Computed values

At the r²SCAN level, Ru5Pt3 (Amm2) shows a density of states within about 0.2 eV of the Fermi level of 1.263 states/eV per atom.